Simulation summary

According to r2SCAN+rVV10, YPaS4 in C2/m, monoclinic has a formation enthalpy of -2.0 eV per atom.

According to r2SCAN+rVV10, C18H15Cl2NO3 in P-1, triclinic has a formation enthalpy of -0.1 eV per atom.

At the r2SCAN level, Ti5Ta in P-62m, hexagonal shows a formation enthalpy of 0.1 eV per atom.

At the r2SCAN level, PdSbTe in P3m1 shows a formation enthalpy of -0.3 eV per atom.